Calculated properties

Zr4Ru2Rh (R-3m) was studied in r²SCAN, where its average QTAIM charge of Zr equals 1.44 e, its average QTAIM charge of Ru equals -2.12 e and its average QTAIM charge of Rh equals -1.52 e. Within r2SCAN+rVV10, GaPoBr (Pnnm, orthorhombic) is found to have an average QTAIM charge of Ga of 0.70 e, an average QTAIM charge of Po of -0.13 e and an average QTAIM charge of Br of -0.57 e. ordered Sr0.5Ca0.5Pt4B (P6/mmm, hexagonal) was studied in r²SCAN, where its average QTAIM charge of Sr equals 1.46 e, its average QTAIM charge of Ca equals 1.47 e, its average QTAIM charge of Pt equals -0.46 e and its average QTAIM charge of B equals 0.37 e. Sr3Al4Sn2 (P-62m) was studied in r²SCAN, where its average QTAIM charge of Sr equals 1.29 e, its average QTAIM charge of Al equals -0.20 e and its average QTAIM charge of Sn equals -1.53 e. CsZr2(PO4)3 (R-3c) was studied in r²SCAN, where its average QTAIM charge of Cs equals 0.91 e, its average QTAIM charge of Zr equals 2.82 e, its average QTAIM charge of P equals 3.91 e and its average QTAIM charge of O equals -1.52 e. Within r2SCAN+rVV10, C14H26CoO6 (P-1, triclinic) is found to have an average QTAIM charge of Co of 1.46 e, an average QTAIM charge of H of 0.08 e, an average QTAIM charge of C of 0.28 e and an average QTAIM charge of O of -1.21 e. Within r²SCAN, CsTa3O6(SeO3)2 (P-3m1, trigonal) is found to have an average QTAIM charge of Cs of 0.92 e, an average QTAIM charge of Ta of 3.07 e, an average QTAIM charge of Se of 2.08 e and an average QTAIM charge of O of -1.19 e. Cs2In4O7 (P-31m, trigonal) was studied in r²SCAN, where its average QTAIM charge of Cs equals 0.82 e, its average QTAIM charge of In equals 1.88 e and its average QTAIM charge of O equals -1.31 e. Within r²SCAN, Ti3Mn2Ga3 (P-62m) is found to have an average QTAIM charge of Ti of 1.15 e, an average QTAIM charge of Mn of -0.75 e and an average QTAIM charge of Ga of -0.65 e. Within r²SCAN, Ti2PdSn (P4/mmm, tetragonal) is found to have an average QTAIM charge of Ti of 1.07 e, an average QTAIM charge of Pd of -1.43 e and an average QTAIM charge of Sn of -0.72 e. Within r2SCAN+rVV10, ordered RbBa0.5Sr0.5Cl3 (P21/c, monoclinic) is found to have an average QTAIM charge of Rb of 0.87 e, an average QTAIM charge of Ba of 1.61 e, an average QTAIM charge of Sr of 1.63 e and an average QTAIM charge of Cl of -0.83 e. LaAu2Sn2 (P4/nmm, tetragonal) was studied in r²SCAN, where its average QTAIM charge of La equals 1.61 e, its average QTAIM charge of Au equals -1.09 e and its average QTAIM charge of Sn equals 0.28 e.